Calculated properties

Calculations on Hf2Ir3Sn2 in R3m with r²SCAN yield an electrons per atom (filled shells, Hf 5d) of 2.9, a band centre from the Fermi level (filled shells, Hf 5d) of -3.70 eV, an electrons per atom (filled shells, Ir 5d) of 8.1, a band centre from the Fermi level (filled shells, Ir 5d) of -3.74 eV, an electrons per atom (filled shells, Sn 5s) of 1.3 and a band centre from the Fermi level (filled shells, Sn 5s) of -9.17 eV.

Calculations on bismuth mercury nitride (BiHgN) in #12 with r²SCAN+rVV10 yield an electrons per atom (filled shells, N 2p) of 3.1 and a band centre from the Fermi level (filled shells, N 2p) of -8.18 eV.

With r²SCAN+U, we obtain for copper vanadium oxide (Cu3V4O12) in #204 an electrons per atom (filled shells, Cu 3d) of 9.3, a band centre from the Fermi level (filled shells, Cu 3d) of -3.80 eV, an electrons per atom (filled shells, V 3d) of 2.9, a band centre from the Fermi level (filled shells, V 3d) of -4.38 eV, an electrons per atom (filled shells, O 2p) of 4.9 and a band centre from the Fermi level (filled shells, O 2p) of -4.17 eV.

Calculations on YNi2Ga intermetallic in #51 with r²SCAN yield an electrons per atom (filled shells, Ga 4p) of 2.4 and a band centre from the Fermi level (filled shells, Ga 4p) of -2.84 eV.

With r²SCAN+rVV10, we obtain for MgIn4GeSe8 in #160 an electrons per atom (filled shells, Se 4p) of 4.6 and a band centre from the Fermi level (filled shells, Se 4p) of -2.99 eV.

Calculations on Ca2InGa intermetallic in #123 with r²SCAN yield an electrons per atom (filled shells, In 5s) of 1.5, a band centre from the Fermi level (filled shells, In 5s) of -5.30 eV, an electrons per atom (filled shells, In 5p) of 2.7, a band centre from the Fermi level (filled shells, In 5p) of -1.62 eV, an electrons per atom (filled shells, Ga 4s) of 1.6 and a band centre from the Fermi level (filled shells, Ga 4s) of -5.90 eV.

Calculations on Na2USnCl8 in P2/m with r²SCAN+U yield an electrons per atom (filled shells, U 6d) of 2.1, an electrons per atom (filled shells, U 5f) of 2.7, a band centre from the valence band top (filled shells, U 5f) of -1.50 eV, an electrons per atom (filled shells, Sn 5s) of 2.0, a band centre from the valence band top (filled shells, Sn 5s) of -4.71 eV and an electrons per atom (filled shells, Sn 5p) of 1.2.

Calculations on strontium rhodium arsenide (Sr2RhAs2) in #12 with r²SCAN+rVV10 yield an electrons per atom (filled shells, Rh 4d) of 8.5, a band centre from the Fermi level (filled shells, Rh 4d) of -2.55 eV, an electrons per atom (filled shells, As 4s) of 1.7, a band centre from the Fermi level (filled shells, As 4s) of -10.71 eV, an electrons per atom (filled shells, As 4p) of 4.2 and a band centre from the Fermi level (filled shells, As 4p) of -2.64 eV.

With r²SCAN+rVV10, we obtain for MgIn3Bi intermetallic in #2 an electrons per atom (filled shells, In 5s) of 1.4, a band centre from the Fermi level (filled shells, In 5s) of -4.74 eV, an electrons per atom (filled shells, In 5p) of 1.9, a band centre from the Fermi level (filled shells, In 5p) of -3.44 eV, an electrons per atom (filled shells, Bi 6s) of 1.8 and a band centre from the Fermi level (filled shells, Bi 6s) of -10.73 eV.

Calculations on LaCuGe3 in Cmmm with r²SCAN yield an electrons per atom (filled shells, La 5d) of 2.3, a band centre from the Fermi level (filled shells, La 5d) of -2.84 eV, an electrons per atom (filled shells, La 4f) of 0.2, a band centre from the Fermi level (filled shells, La 4f) of -1.92 eV, an electrons per atom (filled shells, Cu 3d) of 9.7 and a band centre from the Fermi level (filled shells, Cu 3d) of -4.02 eV.

With r²SCAN, we obtain for Ca2Ir2ZnIn3 intermetallic in #8 an electrons per atom (filled shells, Ir 5d) of 8.4, a band centre from the Fermi level (filled shells, Ir 5d) of -2.17 eV, an electrons per atom (filled shells, Zn 3d) of 10, a band centre from the Fermi level (filled shells, Zn 3d) of -7.07 eV, an electrons per atom (filled shells, In 5s) of 1.3 and a band centre from the Fermi level (filled shells, In 5s) of -5.79 eV.

Calculations on La2Pd3Ga5 intermetallic in #72 with r²SCAN yield an electrons per atom (filled shells, Ga 4s) of 1.1, a band centre from the Fermi level (filled shells, Ga 4s) of -6.42 eV, an electrons per atom (filled shells, Ga 4p) of 2.1 and a band centre from the Fermi level (filled shells, Ga 4p) of -2.79 eV.

With r²SCAN+rVV10, we obtain for Y(SeH)Se in #31 an electrons per atom (filled shells, Y 4d) of 1.7, an electrons per atom (filled shells, H 1s) of 0.6, a band centre from the valence band top (filled shells, H 1s) of -4.44 eV, an electrons per atom (filled shells, Se 4p) of 4.6 and a band centre from the valence band top (filled shells, Se 4p) of -1.98 eV.

With r²SCAN, we obtain for silver cobalt vanadium sulfide (Ag2CoV2S6) in #12 an electrons per atom (filled shells, S 3p) of 4.6 and a band centre from the valence band top (filled shells, S 3p) of -3.37 eV.

With r²SCAN+rVV10, we obtain for La4GeSbSe2 in #10 an electrons per atom (filled shells, La 5d) of 2.0, an electrons per atom (filled shells, La 4f) of 0.2, a band centre from the Fermi level (filled shells, La 4f) of -1.98 eV, an electrons per atom (filled shells, Ge 4s) of 1.4, a band centre from the Fermi level (filled shells, Ge 4s) of -7.57 eV and an electrons per atom (filled shells, Ge 4p) of 3.0.

Calculations on AcMo3(BO3)4 in #155 with r²SCAN+U yield an electrons per atom (filled shells, Ac 6d) of 1.0, a band centre from the valence band top (filled shells, Ac 6d) of -4.24 eV, an electrons per atom (filled shells, Ac 5f) of 0.4, a band centre from the valence band top (filled shells, Ac 5f) of -3.85 eV, an electrons per atom (filled shells, Mo 4d) of 4.0 and a band centre from the valence band top (filled shells, Mo 4d) of -2.40 eV.

With r²SCAN+rVV10, we obtain for strontium bismuth fluoride (Sr2BiF) in #64 an electrons per atom (filled shells, Bi 6s) of 1.8, a band centre from the valence band top (filled shells, Bi 6s) of -10.06 eV, an electrons per atom (filled shells, Bi 6p) of 4.9, a band centre from the valence band top (filled shells, Bi 6p) of -1.53 eV, an electrons per atom (filled shells, F 2p) of 5.8 and a band centre from the valence band top (filled shells, F 2p) of -7.53 eV.

With r²SCAN, we obtain for Ca4MgIr in C2/c an electrons per atom (filled shells, Ir 5d) of 8.8 and a band centre from the Fermi level (filled shells, Ir 5d) of -2.08 eV.

With r²SCAN, we obtain for barium aluminum uranium sulfide (Ba2AlUS6) in #225 an electrons per atom (filled shells, S 3p) of 4.8 and a band centre from the valence band top (filled shells, S 3p) of -2.32 eV.

With r²SCAN+rVV10, we obtain for Tl2HfBr4F2 in #12 an electrons per atom (filled shells, Tl 6s) of 2.0, a band centre from the valence band top (filled shells, Tl 6s) of -3.03 eV, an electrons per atom (filled shells, Tl 6p) of 0.5, a band centre from the valence band top (filled shells, Tl 6p) of -2.24 eV, an electrons per atom (filled shells, Hf 5d) of 1.9 and a band centre from the valence band top (filled shells, Hf 5d) of -3.16 eV.

With r²SCAN, we obtain for La7In3 in Immm an electrons per atom (filled shells, In 5p) of 2.1 and a band centre from the Fermi level (filled shells, In 5p) of -1.24 eV.

With r²SCAN+rVV10, we obtain for thallium lead mercury selenide (Tl2PbHg2Se4) in #12 an electrons per atom (filled shells, Hg 5d) of 9.9, a band centre from the valence band top (filled shells, Hg 5d) of -7.04 eV, an electrons per atom (filled shells, Se 4p) of 4.7 and a band centre from the valence band top (filled shells, Se 4p) of -2.26 eV.

With r²SCAN, we obtain for magnesium nickel palladium arsenide (Mg2NiPdAs2) in #72 an electrons per atom (filled shells, As 4p) of 4.3 and a band centre from the Fermi level (filled shells, As 4p) of -3.84 eV.

With r²SCAN, we obtain for MoRh2Zn intermetallic in #123 an electrons per atom (filled shells, Mo 4d) of 5.1, a band centre from the Fermi level (filled shells, Mo 4d) of -2.80 eV, an electrons per atom (filled shells, Rh 4d) of 8.4, a band centre from the Fermi level (filled shells, Rh 4d) of -2.74 eV, an electrons per atom (filled shells, Zn 3d) of 10 and a band centre from the Fermi level (filled shells, Zn 3d) of -7.05 eV.